DFT results

InGa2B2N5 in P1
functional: LDA
remark: doubtful: it includes the strain energy of another functional's geometry
InGa4N5–InB4N5 mixing energy (Cm endmembers as reference): 84.71 meV atom⁻¹